formula; symmetry; system; theory; remark; result; expt.
ordered Rh5Sn0.5Ge2.5; Pm; -3% biaxial strain in the (001) plane; DFT-r2SCAN; -; volume 14 Å³/atom; -
Rb5CuBiAs (rubidium copper bismuth arsenide); R3m; -; SevenNet-l3i5 (machine-learned potential); -; "shear modulus (Hill average) 2.25 GPa; Young's modulus (Hill average) 6.42 GPa; elastic constant C11 19.98 GPa; elastic constant C12 14.40 GPa; elastic constant C13 7.99 GPa; elastic constant C33 26.50 GPa"; -
NiPtTe10; C2/m; -2% biaxial strain in the (001) plane; DFT-HSE06; -; density of states within about 0.4 eV of the Fermi level 0.288 states/eV per atom; -
KInO2 (potassium indium oxide); R-3m; on the lattice of KPrO2; DFT-PBEsol; -; "mean distance to the nearest neighbour 2.468 Å; mean distance from the In site to its 6 nearest neighbours 2.332 Å"; -
SrNdPd2As2 (strontium neodymium palladium arsenide); Imm2; -; MACE-MPA-0 (machine-learned potential); -; formation energy -1.1 eV/atom; -
Hf-Au-Ga compound HfAuGa; P-62m; on the lattice of HfRhGa; MACE-MPA-0 (machine-learned potential); -; "shear modulus (Hill average) 66.75 GPa; Young's modulus (Hill average) 182.4 GPa; elastic constant C11 316.5 GPa; elastic constant C12 181.8 GPa; elastic constant C13 204.8 GPa; elastic constant C33 246.3 GPa"; -
O11Sc2Si4; P-1; at 3 GPa; evGW0@r2SCAN; -; calculated smallest direct gap 7.598 eV; -
Nb2Sn3S10 (niobium tin sulfide); C2/m; +3% shear strain between [010] and [100]; PBE0; -; calculated smallest direct gap 1.490 eV; -
ordered Si0.25Ge0.75; Imm2; -; r2SCAN+rVV10; -; "density 4.678 g/cm³; mean distance to the nearest neighbour 2.395 Å; lattice constant a 3.940 Å; lattice constant b 13.02 Å; lattice constant c 6.810 Å; mean distance from the Si site to its 4 nearest neighbours 2.397 Å"; -
Au-Li compound Au9Li; Pmmm; -; DFT-PBEsol; -; bulk modulus 151 GPa; -
NiTa2F12; P-1; -; DFT-r2SCAN; -; largest spin moment on one atom 1.775 μB; -
IrSi2 (iridium silicide); Fm-3m; -; DFT (LDA); -; "density of states within about 0.2 eV of the Fermi level 0.320 states/eV per atom; mean Fermi velocity 8.277 10⁵ m/s; shear modulus (Hill average) 24.65 GPa; Young's modulus (Hill average) 70.94 GPa; elastic constant C11 213.3 GPa; elastic constant C12 182.4 GPa"; -
Mn-Cu-Al compound MnCu4Al5; P4/mmm; on the lattice of MnCu4Zn5; MS-PBEl; -; net magnetic moment 0.3 μB/atom; -
Na2PdF3Cl; Amm2; -; DFT-HSE06; -; calculated smallest direct gap 2.446 eV; -
LaNiO3 (lanthanum nickel oxide); Imma; -; EV93; -; density of states within about 0.2 eV of the Fermi level 0.318 states/eV per atom; -
SiP2O7; P63/m; -; DFT-PBEsol; without LO-TO splitting; highest zone-center phonon frequency 1260 cm-1; SiP2O7 (cubic, Pa-3): highest zone-centre phonon 1234 cm⁻¹ (polycrystal, Ag mode, Raman spectroscopy)
B2O6PbZr; R-3; -; HSEsol; -; "calculated smallest direct gap 5.469 eV; hole mass (harmonic mean over directions) 1.634 m_e"; -
Sc3TiO (scandium titanium oxide); Pm-3m; on the lattice of Sc3SnO; DFT-HSE06; -; net magnetic moment 0.7 μB/atom; -
In3AlGaP2As3; Pm; -0.8% uniaxial strain along [001]; DFT-HSE06; -; calculated band gap 1.1 eV; -
Ni-Co-Al compound NiCo6Al; P4/mmm; -; r2SCAN+rVV10; -; volume 11 Å³/atom; -
Y3GaSe2 (yttrium gallium selenide); Immm; -; SCAN; -; density of states within about 0.2 eV of the Fermi level 0.206 states/eV per atom; -
Pb3SSe3Zn; Cm; -; DFT-r2SCAN; -; "hole mass (harmonic mean over directions) 0.432 m_e; shear modulus (Hill average) 13.82 GPa; Young's modulus (Hill average) 35.61 GPa; Poisson's ratio (Hill average) 0.289; longitudinal speed of sound in a polycrystal 2.585 km/s"; -
Ba-Sr-Mg-Cu compound BaSrMg5Cu5; Pmmm; -; BEEF-vdW; -; calculated band gap 0.0 eV; -
ZnAg2Mn2O6 (zinc silver manganese oxide); R-3; -; DFT-PBEsol; -; net magnetic moment 0.5 μB/atom; -
4H-SnS2; P63mc; at 6 GPa; r2SCAN+D3(BJ); -; "onset of strong absorption (10 per μm) 2.542 eV; reflectance at 589 nm 28.90 %; refractive index at 589 nm 3.325; extinction coefficient at 589 nm 0.052; refractive index at 193 nm 2.705; extinction coefficient at 193 nm 2.673"; SnS2 (P-3m1) at ambient pressure: refractive index 2.16 (along c)
CrV2WN4 (chromium vanadium tungsten nitride); P-6m2; +3% uniaxial strain along [0001]; PBEsol+DMFT; -; "largest lasting moment of a d shell in the paramagnet 0.682 μB; largest instantaneous moment of a d shell 2.048 μB; mass enhancement of the quasiparticles 1.404"; -
Ta2MoSi2 (tantalum molybdenum silicide); P4/mbm; -; BEEF-vdW; -; density of states within about 0.2 eV of the Fermi level 0.593 states/eV per atom; -
Ti-Ru-Pt-Al compound Ti3Ru4Pt2Al3; P-3m1; -; TM; doubtful: it includes the strain energy of another functional's geometry; formation energy -0.9 eV/atom; -
Sn3PbTe4 (tin lead telluride); Pm-3m; at 6 GPa; M08-HX; -; calculated band gap 2.2 eV; -
Co-Pd compound Co3Pd5; Pmm2; -; SevenNet-0 (machine-learned potential); -; bulk modulus 166 GPa; -
Pt3Pd4; R3; on the lattice of Pt3Ni4; DFT-PBEsol; -; calculated band gap 0.0 eV; -
ordered HgGa1.5Al0.5In; Immm; -; DFT-r2SCAN; doubtful; mean distance to the nearest neighbour 2.927 Å; -